DFT results

* ring-C6 adsorbed on Co/Si-terminated CoSi(100), ring-C6: a ring of bare carbon atoms: RPBE//rev-vdW-DF2 (remark: the same calculation in rev-vdW-DF2 missed its lab check; the surface itself rearranges) formation energy ΔEf with respect to gaseous CH4 and H2 14.41 eV
* Ta2C (tantalum hemicarbide) (space group P-3m1, #164), neutral point defect V_Ta, Δμi ≤ 0 and vacancy E_f ≥ 0 as the only bounds on the rich limits, no limits from other compounds: PBEsol on r2SCAN geometries (remark: not checked against measurements) E_f (Ta-rich) 5.68 eV, E_f (C-rich) 4.68 eV
* SiH2N(CH3)2 surface species on C54-TiSi2(131) with Si and Ti in the outermost layer (axis lengths a < b < c): r2SCAN+rVV10//rev-vdW-DF2 (remark: the same calculation in rev-vdW-DF2 missed its lab check) ΔE_form (ref. CH4(g), NH3(g), SiH4(g), H2(g)) -0.56 eV
* CH3NCH surface species on a NiSi2(111) slab with silicon termination: optB88-vdW//rev-vdW-DF2 (remark: the same calculation in rev-vdW-DF2 missed its lab check) ΔE_form with CH4, NH3 and H2 gases as the energy reference 2.29 eV
* N dopant at the O site of amorphous In-Zn-O with cation ratio In:Zn = 5:1, fourfold oxygen site, In–O bonds of 2.08, 2.13, 2.17 and 2.27 Å before substitution, εF at the CBM, ½N2 and ½O2 as references: HISS (remark: a learned potential made the glass; not checked against measurements, and a related check on crystals missed; one site in one model) defect formation energy, q = +1 6.12 eV, defect formation energy, q = -1 4.05 eV
* F on O's site in amorphous In-Ga-Zn oxide (In:Ga:Zn = 1:1:4), at an O site originally bonded to Zn at 1.91 Å, Zn at 1.95 Å, Zn at 1.96 Å, In at 2.18 Å, Fermi level at the conduction band minimum, against ½F2 and ½O2: HSE06 (remark: a learned potential made the glass; not checked against measurements; one site in one model; includes a lasting rearrangement of the glass) defect formation energy, q = -1 1.11 eV
* low-density amorphous InGaZnO4 (mass density 5.53 g/cm³) containing an Cl_i defect, form at this site for q = -1: chloride ion, bonds: Cl–In 2.55 Å and Cl–In 2.71 Å, EC − EF = 0 eV, reference: ½Cl2: HISS (remark: a learned potential made the glass; not checked against measurements; one site in one model) defect formation energy, q = -1 -1.67 eV
* TiCpCl adsorbed on Al-terminated Al3Ti(110): optB88-vdW//rev-vdW-DF2 (remark: the same calculation in rev-vdW-DF2 missed its lab check) energy of formation from Ti(s), CH4(g), HCl(g) and H2(g) 2.31 eV
* adsorbed Rh(CH2CHCH2)(CH2CHCH) on the Si-terminated (011) surface of MnP-type RhSi (axis convention b < a < c): r2SCAN+rVV10//rev-vdW-DF2 (remark: the same calculation in rev-vdW-DF2 missed its lab check; some starts fell apart, so it may be short-lived) formation energy referenced to solid Rh and gas-phase CH4 and H2 5.41 eV
* silicon adatom on the (110) surface of molybdenum: RPBE//rev-vdW-DF2 (remark: the same calculation in rev-vdW-DF2 missed its lab check) formation energy ΔEf with respect to gaseous SiH4 and H2 -0.89 eV
* N dopant at the O site of amorphous In-Zn-O with cation ratio In:Zn = 1:3, fourfold oxygen site, Zn–O bonds of 1.96, 1.96, 2.00 and 2.05 Å before substitution, εF at the CBM, ½N2 and ½O2 as references: r²SCAN (remark: a learned potential made the glass; not checked against measurements, and a related check on crystals missed; a single hole may be bound too weakly; one site in one model) defect formation energy, q = 0 4.46 eV
* an interstitial N2 molecule in amorphous In-Ga-Zn oxide (In:Ga:Zn = 5:1:3), at a site beside a void where it rests at charge 0 as an N2 molecule, with N bonded to no metal, and N bonded to Zn at 2.48 Å, Fermi level at the conduction band minimum, against N2 gas: r²SCAN (remark: a learned potential made the glass; not checked against measurements; without dispersion; one site in one model) defect formation energy, q = 0 0.70 eV
* Cl on O's site in amorphous Ga2O3, at an O site originally bonded to Ga at 1.90 Å, Ga at 1.90 Å, Ga at 1.98 Å, Fermi level at the conduction band minimum, against ½Cl2 and ½O2: HSE06 (relaxed in HSE06) (remark: a learned potential made the glass; not checked against measurements; one site in one model) defect formation energy, q = +1 3.30 eV, defect formation energy, q = -1 3.71 eV
* chlorine substituting for oxygen in amorphous indium gallium zinc oxide (In:Ga:Zn = 3:2:1), Fermi level at the conduction band edge, reference states ½Cl2 and ½O2, oxygen site with original nearest neighbors Ga (1.97 Å) and In (2.12, 2.19, 2.22 Å): HISS (remark: a learned potential made the glass; not checked against measurements; one site in one model) defect formation energy, q = +1 2.48 eV, defect formation energy, q = -1 4.18 eV
* CoO(CH2CHCH2)/Co(0001): r2SCAN+rVV10//rev-vdW-DF2 (remark: the same calculation in rev-vdW-DF2 missed its lab check) energy of formation from Co(s), CH4(g), H2O(g) and H2(g) 2.53 eV
* F dopant at the O site of amorphous Ga-Zn-O with cation ratio Ga:Zn = 1:5, Fermi level at the conduction band edge, reference states ½F2 and ½O2, oxygen site with original nearest neighbors Ga (1.82 Å) and Zn (1.96, 2.02, 2.38 Å): HSE06 (remark: a learned potential made the glass; not checked against measurements; one site in one model) defect formation energy, q = +1 -0.41 eV, defect formation energy, q = -1 0.08 eV
* W(CH3C(CH2)(CH3)N)((CH3)3CN)(N(CH3)2)2 adsorbed on Si-terminated tetragonal WSi2(112): r2SCAN+rVV10//rev-vdW-DF2 (remark: the same calculation in rev-vdW-DF2 missed its lab check) energy of formation from W(s), CH4(g), NH3(g) and H2(g) 8.01 eV
* CH2NHC/Ir(111): r2SCAN+rVV10//rev-vdW-DF2 (remark: the same calculation in rev-vdW-DF2 missed its lab check) ΔE_form with CH4, NH3 and H2 gases as the energy reference 2.14 eV
* Si-terminated TiSi(210) (lattice constants b < c < a) with adsorbed SiBr2Cl: optB88-vdW//rev-vdW-DF2 (remark: the same calculation in rev-vdW-DF2 missed its lab check; some starts fell apart, so it may be short-lived) ΔE_form (ref. HCl(g), SiH4(g), HBr(g), H2(g)) -4.29 eV
* CH3C(C)C(CH2)(CH3)O/Ru(0001): optB88-vdW//rev-vdW-DF2 (remark: the same calculation in rev-vdW-DF2 missed its lab check) ΔE_form with CH4, H2O and H2 gases as the energy reference 4.40 eV
* F on O's site in amorphous In2O3, at an O site originally bonded to In at 2.07 Å, In at 2.08 Å, In at 2.14 Å, Fermi level at the conduction band minimum, against ½F2 and ½O2: HISS (remark: a learned potential made the glass; not checked against measurements; one site in one model) defect formation energy, q = +1 -1.65 eV
* CH3CCHCCH2 adsorbed on the Al/Ir-terminated IrAl(110) surface: optB88-vdW//rev-vdW-DF2 (remark: the same calculation in rev-vdW-DF2 missed its lab check) formation energy ΔEf with respect to gaseous CH4 and H2 4.85 eV
* atomic O adsorbed on Ru/Si-terminated CsCl-type RuSi(110): optB88-vdW//rev-vdW-DF2 (remark: the same calculation in rev-vdW-DF2 missed its lab check) formation energy ΔEf with respect to gaseous H2O and H2 -0.33 eV
* fluorine substituting for oxygen in amorphous indium gallium zinc oxide (In:Ga:Zn = 2:3:1), O site, pre-defect bonds 1.94/2.06 Å to Ga and 2.23/2.37 Å to In, EF = EC, vs. ½F2 and ½O2: HSE06 (remark: a learned potential made the glass; not checked against measurements; one site in one model) defect formation energy, q = +1 -0.83 eV, defect formation energy, q = -1 0.80 eV